Calculated properties

Compound & Symmetry & Functional & Result \\
\hline
LaCu3Pd4O12 & Im-3 & DFT-r2SCAN & stiffness matrix element C$_{11}$ 294 GPa; stiffness matrix element C$_{12}$ 166 GPa; stiffness matrix element C$_{44}$ 58.3 GPa \\
Li6Pb2O7 & P-1 & DFT-HSE06 & computed minimum direct energy gap 2.84 eV; computed band gap in the presence of spin-orbit coupling 2.82 eV; computed smallest direct gap including spin–orbit coupling (SOC) 2.85 eV \\
yttrium iron germanide (YFeGe$_{3}$) & Cmmm & DFT-r2SCAN & V/N 18.6 Å3/atom \\
Sr2PtSn3 & Cm & DFT-r2SCAN & free-carrier plasma energy without interband screening 2.59 eV; lowest unscreened intraband plasma energy over electric-field directions 2.04 eV; lowest volume plasmon energy E$_{p}$ 11.97 eV; solar absorptance at zero transmittance 46 %; luminous transmittance of a 10 nm thick film 21 %; hyperbolic bandwidth 0.00 eV \\